Computed values

Formula, Case, Theory, Remark, Shortest W-Ru distance [Å], Shortest W-Al distance [Å], Bader charge of the W solute [e], "Expansion normal to the boundary, relative to the clean one [Å]"
tungsten occupying aluminum sites at a Σ7 (321)/[-111] symmetrical tilt boundary in RuAl with the CsCl structure, GB solute coverage = 1.0 atoms nm⁻², r2SCAN, the solute's site lies off the boundary plane, 2.54, 2.91, 0.89, 0.03